Computed values

Q: What does r2SCAN+rVV10 give for SiTeS (P2₁/c, no. 14) (at 300 K)?
A: The κ_ph is 1.9 W/(m·K), the lattice thermal conductivity κ_l in the absence of isotopic disorder is 1.9 W/(m·K), the lattice thermal conductivity κ_L for 100 nm grains is 1.4 W/(m·K), the lattice thermal diffusivity is 1.5 mm²/s, the heat capacity at constant volume (C_v) is 1.23 MJ/(m³ K) and the heat-capacity-weighted relative anharmonic linewidth (% of phonon frequency) is 1.3.

Task: estimate the r²SCAN result for half-Heusler TiPdSn (at 600 K).
Answer: κ_ph 6.9 W/(m·K), lattice thermal conductivity κ_l in the absence of isotopic disorder 7.0 W/(m·K), lattice thermal conductivity κ_L for 100 nm grains 4.3 W/(m·K), lattice thermal diffusivity 3.3 mm²/s, heat capacity at constant volume (C_v) 2.08 MJ/(m³ K) and heat-capacity-weighted relative anharmonic linewidth (% of phonon frequency) 1.3

Q: What does r²SCAN give for KCr₃Se₃ (P6₃/m, no. 176) (at 600 K)?
A: The κ_ph is 1.0 W/(m·K), the lattice thermal conductivity κ_l in the absence of isotopic disorder is 1.0 W/(m·K), the lattice thermal conductivity κ_L for 100 nm grains is 0.89 W/(m·K), the lattice thermal diffusivity is 0.56 mm²/s, the heat capacity at constant volume (C_v) is 1.77 MJ/(m³ K) and the heat-capacity-weighted relative anharmonic linewidth (% of phonon frequency) is 4.6.

Q: What does r²SCAN give for Ca₂BiSbO₆ (R3, no. 146) (at 600 K)?
A: The κ_ph is 2.0 W/(m·K), the lattice thermal conductivity κ_l in the absence of isotopic disorder is 2.0 W/(m·K), the lattice thermal conductivity κ_L for 100 nm grains is 1.7 W/(m·K), the lattice thermal diffusivity is 0.73 mm²/s, the heat capacity at constant volume (C_v) is 2.75 MJ/(m³ K) and the heat-capacity-weighted relative anharmonic linewidth (% of phonon frequency) is 6.1.

Task: estimate the r2SCAN+U result for GaCrGeO₆ (P4₂nm, no. 102) (at 300 K).
Answer: lattice thermal conductivity κ_L in the a direction 9.9 W/(m·K), LTC along the b-axis 9.9 W/(m·K) and lattice thermal conductivity along the c axis 13 W/(m·K)

Task: estimate the r2SCAN+U result for CoVO4 (C2/m) (at 600 K).
Answer: κ_ph 9.9 W/(m·K), lattice thermal conductivity κ_l in the absence of isotopic disorder 9.9 W/(m·K), lattice thermal conductivity κ_L for 100 nm grains 7.0 W/(m·K), lattice thermal diffusivity 2.9 mm²/s, heat capacity at constant volume (C_v) 3.48 MJ/(m³ K) and heat-capacity-weighted relative anharmonic linewidth (% of phonon frequency) 2.3

Task: estimate the r²SCAN result for Sr₆CdSn(BO₃)₆ (R3̄, no. 148) (at 300 K).
Answer: lattice thermal conductivity κ_L in the a direction 1.7 W/(m·K), LTC along the b-axis 1.7 W/(m·K) and lattice thermal conductivity along the c axis 2.1 W/(m·K)

Task: estimate the r²SCAN result for CaSnN₂ (R3̄m, no. 166) (at 300 K).
Answer: lattice thermal conductivity κ_L in the a direction 18 W/(m·K), LTC along the b-axis 18 W/(m·K) and lattice thermal conductivity along the c axis 12 W/(m·K)